Simulation summary

PBEsol gives the band of the Si-H stretch of SiH bonded to three Si (one mode per cell) at the reacting site before the step Si-H* + AlMe3 → Si-AlMe2* + CH4 on 2×1-reconstructed (100) face of silicon with one hydrogen atom chemisorbed on every dimer atom (cell area 1.2 nm²) a mean length of the stretching bonds of 1.506 Å.
PBEsol predicts that the band of the O-H stretch of weakly hydrogen-bonded OH bonded to Si (2 modes per cell) at the reacting site after the step O-H* + Si(nPr)Cl3 → O-Si(nPr)Cl2* + HCl on α-cristobalite SiO2(101) with 4.9 single silanols per nm² (1.6 nm² cell) (remark: the product may have lower forms) has a mean length of the stretching bonds of 0.978 Å.